DFT results

crystal	space group	system	functional	result
1T-TiTe₂	No. 164	-	r2SCAN+rVV10	density of states within about 0.4 eV of the Fermi level 0.469 states/eV per atom
RhAg₂In	No. 123	neutral In-on-Rh antisite defect, 32-atom cell	mBEEF	density of states within about 0.4 eV of the Fermi level 0.362 states/eV per atom
Hf₂Zr₂Al₃	No. 191	-	DFT (PBEsol)	density of states within about 0.4 eV of the Fermi level 0.582 states/eV per atom
GdH3	P-3c1	neutral Gd vacancy, 24-atom cell	PBEsol+SOC	density of states within about 0.4 eV of the Fermi level 0.095 states/eV per atom; net spin moment of the cell 33.96 μB; largest spin moment on one atom 6.737 μB; largest orbital moment on one atom, in size 0.024 μB